{"compound": "Ag2CdGeTe4", "space_group": "I-42m", "system": "-1.5% uniaxial strain along [100]", "method": "HSE06", "calculated VBM–CBM gap [eV]": 0.5}
{"compound": "Zn3Cu2CaO6", "space_group": "P31m, #157", "method": "MACE-MPA-0 (machine-learned potential)", "c44 [GPa]": 13.73, "Hill-averaged Poisson ratio": 0.421, "vL (polycrystal) [km/s]": 5.272, "transverse acoustic velocity vT in polycrystalline form [km/s]": 1.947, "Debye temperature from elastic wave velocities [K]": 280.1}
{"compound": "TaAu3Ni", "space_group": "C2/c", "method": "PBEsol", "formation energy [eV per atom]": -0.1}
{"compound": "Hg2Pb3Te5", "space_group": "R-3m, #166", "method": "r²SCAN+rVV10", "DOS within ~0.2 eV of EF [states/eV per atom]": 0.181}